Calculated properties

We ran CCSD(T)//ωB97X-D3(BJ) on the gas-phase dissociative ionization e⁻ + Mg(SMe)2 → Mg(SMe) + SMe⁺ (rearranged) + 2 e⁻ (remark: not checked against measurements) and found that its thermochemical threshold energy at 0 K is 11.11 eV.
When the gas-phase dissociative ionization e⁻ + HfCl3(OAc) → HfCl3 + OAc⁺ (rearranged) + 2 e⁻ is calculated with CCSD(T)//ωB97X-D3(BJ) (remark: not checked against measurements), the thermochemical threshold energy at 0 K is 13.44 eV.
We ran PBE0-D3(BJ)//ωB97X-D3(BJ) on the gas-phase dissociative electron attachment e⁻ + ScCl3(NMe3) → ScCl2(NMe3)⁻ + Cl (remark: not checked against measurements; a ground state's spin is unsure) and found that its thermochemical threshold energy at 0 K is 5.10 eV.
When the gas-phase ion-pair formation e⁻ + PtHMe(cod) → PtH(cod)⁺ + CH3⁻ + e⁻ (cod: 1,5-cyclooctadiene) is calculated with ωB97M-V//ωB97X-D3(BJ) (remark: not checked against measurements), the thermochemical threshold energy at 0 K is 9.12 eV.
When the gas-phase dissociative electron attachment e⁻ + RuH(iPr-amd)(CO)2 → RuH(CO)2⁻ + iPr-amd (iPr-amd: N,N'-diisopropylacetamidinato) is calculated with ωB97M-V//ωB97X-D3(BJ) (remark: not checked against measurements), the thermochemical threshold energy at 0 K is 2.62 eV.
We ran r2SCAN-D4//ωB97X-D3(BJ) on gas-phase formation of a rearranged OAc⁺ ion via e⁻ + Y(OAc)₃ → Y(OAc)₂ + OAc⁺ + 2e⁻ (remark: not checked against measurements) and found that its thermochemical threshold energy at 0 K is 13.73 eV.
We ran PBE0-D3(BJ)//ωB97X-D3(BJ) on the gas-phase dissociative electron attachment e⁻ + Cr(CO)5(OH2) → Cr(CO)5⁻ + H2O (remark: not checked against measurements) and found that its thermochemical threshold energy at 0 K is -1.48 eV.
We ran PBE0-D3(BJ)//ωB97X-D3(BJ) on the gas-phase ion-pair formation e⁻ + V(NtBu)F3 → VF3⁻ + NtBu⁺ (rearranged) + e⁻ (remark: not checked against measurements) and found that its thermochemical threshold energy at 0 K is 7.69 eV.
We ran PBE0-D3(BJ)//ωB97X-D3(BJ) on the gas-phase dissociative ionization e⁻ + MgCpCl → MgCl + Cp⁺ + 2 e⁻ (remark: not checked against measurements) and found that its thermochemical threshold energy at 0 K is 11.71 eV.
We ran PBE0-D3(BJ)//ωB97X-D3(BJ) on the gas-phase ion-pair formation e⁻ + GaH2(NMe2) → GaH2⁻ + NMe2⁺ (rearranged) + e⁻ (remark: not checked against measurements) and found that its thermochemical threshold energy at 0 K is 8.06 eV.
We ran PBE0-D3(BJ)//ωB97X-D3(BJ) on the gas-phase ion-pair formation e⁻ + Pt(OH)(hfac) → Pt(OH)⁺ + hfac⁻ + e⁻ (hfac: hexafluoroacetylacetonato) (remark: not checked against measurements) and found that its thermochemical threshold energy at 0 K is 8.76 eV.
When the gas-phase dissociative ionization e⁻ + CrCp(NH2) → CrCp⁺ + NH2 + 2 e⁻ is calculated with PBE0-D3(BJ)//ωB97X-D3(BJ) (remark: not checked against measurements), the thermochemical threshold energy at 0 K is 9.92 eV.